DFT results

formula & case & method & remark & smallest-magnitude principal value of the ²⁷Al hyperfine tensor [MHz] & principal ²⁷Al hyperfine coupling of second-largest magnitude [MHz] & largest-magnitude principal value of the ²⁷Al hyperfine tensor [MHz] \\
\hline
α-alumina & C$_\text{Al}$–Ge$_\text{Al}$, charge -1, spin 1/2, about C3 symmetry, nucleus: Al with 6 O at 1.89 to 1.94 Å, 2.95 Å from the atom with the most spin & hybrid DFT (HSE06) & this charge is never the stable one; the isotropic part lacks core polarization & -9.10 & -12.6 & -12.6 \\
wurtzite aluminum nitride & Hf$_\text{Al}$–Zr$_\text{Al}$, charge +1, spin 1/2, about C1 symmetry, nucleus: Al with 4 N at 1.86 to 1.90 Å, 3.15 Å from the atom with the most spin & hybrid DFT (HSE06) & the isotropic part lacks core polarization & 11.8 & 12.0 & 14.2 \\